Computed values

Mg2MnCdSeTe3 (space group Pm) (on the lattice of Mg2CdHgSeTe3) was studied in EV93, where its mean electron mass equals 2.42 m_e.
Within r2SCAN+D4, montroydite (HgO) (space group Pnma, orthorhombic) is found to have a mean electron mass of 1.18 m_e.
CsInS2 (space group R-3m) was studied in WC, where its mean electron mass equals 0.20 m_e.
Within r2SCAN, Cs2KRbMg2Cd2Sb4 (space group Fmm2, orthorhombic) is found to have a mean electron mass of 0.17 m_e.
Cs2PdS2 (space group Immm, orthorhombic) was studied in PBEsol (remark: doubtful), where its mean electron mass equals 1.09 m_e.
Within HSE06+D3, C3H3ClN2O3 (space group P21/m, monoclinic) is found to have a mean electron mass of 3.90 m_e.
PbSO3 (space group P21/m) (+1.2% shear strain between [010] and [100]) was studied in r2SCAN, where its mean electron mass equals 0.69 m_e.
C6H14N4O6 (space group P21/c) (+3% biaxial strain in the (100) plane) was studied in HSE06+D3 (remark: doubtful), where its mean electron mass equals 7.53 m_e.
Within LDA, C5H5BrClN (space group Pca21, orthorhombic) is found to have a mean electron mass of 3.42 m_e.
CsAcS2 (space group P63/mmc, hexagonal) was studied in SCAN+rVV10, where its mean electron mass equals 0.56 m_e.
Rb2PbSn2Se4 (space group C2/m, monoclinic) was studied in SG4 (remark: doubtful), where its mean electron mass equals 0.30 m_e.
Within PBEsol, okayamalite (Ca2B2SiO7) (+2% [100] uniaxial strain, lateral dimensions fixed) is found to have a mean electron mass of 0.55 m_e.
Within r2SCAN+rVV10, C4H10Br2CuN10 (space group P-1, triclinic) (P = 4 GPa) (remark: doubtful) is found to have a mean electron mass of 4.70 m_e.
Within PBEsol, ordered Ga0.4Al0.6P (space group R3m, rhombohedral) (uniaxial strain ∥ [11-20]: +2.4%) is found to have a mean electron mass of 0.35 m_e.
C26H10F2N4S2 (space group P-1, triclinic) (P = 3 GPa) was studied in r2SCAN+D3(BJ) (remark: doubtful: the cell isn't fully relaxed), where its mean electron mass equals 0.86 m_e.
Within PBEsol+D3, SrZnSi2O6 (space group R-3) is found to have a mean electron mass of 0.47 m_e.